Computed values

In4AlN5 (space group C2/m), -2% biaxial strain in the (001) plane by MACE-MPA-0+D3(BJ) (machine-learned potential) → volume 11.5 Å³/atom
SnMoSe4 (space group P-3m1, trigonal) by PBE+D3(BJ) → N(E) within ~0.4 eV of EF 0.276 states/eV per atom
beta-InSe by PBE+D3(BJ) → G_VRH 14.70 GPa, Young's modulus (Voigt–Reuss–Hill average) 37.51 GPa, elastic constant C11 64.12 GPa, elastic constant C12 21.34 GPa, elastic constant C13 12.67 GPa
ScAlN2 (space group C2/m, monoclinic), +1.6% (010) biaxial strain, out-of-plane dimension fixed by PBEsol → strain energy 8.510 meV/atom, average in-plane stress (σxx + σyy)/2 (tensile > 0) 8.389 GPa
Nb5Si3 (space group P6_3/mcm, hexagonal) by PBEsol → a-axis lattice constant 7.505 Å, unit-cell parameter c 5.221 Å, crystal density 7.156 g/cm^3, average distance from each atom to its closest neighbor 2.593 Å, distance from niobium to the closest atom in its first coordination shell 2.587 Å, maximum distance from Nb to its first-shell neighbors 3.249 Å [observed: a = 7.52, c = 5.24 Å (D8_8), density 7.05 g/cm³ (hexagonal, stabilized by carbon, nitrogen and boron)]
Ti6C5 (space group C2/m, monoclinic) by PBEsol → N(E) within ~0.4 eV of EF 0.301 states/eV per atom
NaAu3Se2 (space group P-3m1, trigonal) by PBE → volume 28.0 Å³/atom
CdHgAsCl (space group P3m1, trigonal) by PBE → N(E) within ~0.2 eV of EF 0.162 states/eV per atom, average vF 2.971 10⁵ m/s